DFT results

When NbW [I4_1/amd, no. 141] is calculated with TPSS, the calculated band gap E_g is 0.00 eV.
We ran PET-OMAD-S (machine-learned potential) on ordered Sr5Ge1.5Si1.5 [F222, no. 22] (+1.5% (100) biaxial strain) and found that its ΔE vs. the undeformed cell is 3.073 meV per atom and its average of the two in-plane principal stresses (tension taken as positive) is 1.048 GPa.